v2-sregTM gives MgAuSb(110) surface (F-43m) (thickness t = 13.7 Å) a vacuum work function of 4.03 eV.
DFT (r2SCAN) gives the (110) surface of Ta2W2VC5 (I4/mmm) (4.4 Å film) a vacuum work function of 3.67 eV.
DFT (PBEsol) predicts that ThCr2Si2-type SrCo<sub>2</sub>Si<sub>2</sub>(100) surface (thickness t = 5.8 Å) has a vacuum work function of 3.72 eV.
DFT (PBEsol) predicts that a (10-10) film of Sc<sub>6</sub>MnAs<sub>2</sub> (thickness ≈ 12 Å, indices referred to the ordered cell, La substituted for the outermost Sc) has a vacuum work function of 2.60 eV.
DFT (PBEsol) predicts that the (11-20) surface plane of HfN (hafnium nitride) (P6<sub>3</sub>/mmc) (thickness t = 4.7 Å) has a vacuum work function of 3.48 eV. As measured, HfN (Fm-3m) has a work function of 3.7 eV.
DFT-LDA gives a sheet of 1T-tantalum carbosulfide (P-3m1) (number of layers: 2) a vacuum work function of 5.61 eV.
DFT (PBEsol) predicts that a (0001) film of Fe<sub>2</sub>Co<sub>3</sub> (approximately 8 Å thick, {111} in cubic notation) has a vacuum work function of 4.43 eV.
DFT (PBEsol) gives the (010) surface of Cu2SiTe3 (Fdd2) (6.2 Å film) a vacuum work function of 4.96 eV.